compound & space group & system & theory & remark & net spin magnetic moment per cell [μB] \\
\hline
Al1 As6 Ga5 & R3, #146 & neutral arsenic antisite on the gallium site (AsGa) (site 3 of 3), 48 atoms/cell & LDA & doubtful & 0.000 \\